Calculated properties

r²SCAN+rVV10 gives KLi9Ba17Sc9Si18 in Pmm2 a V/N of 27.8 A^3/atom.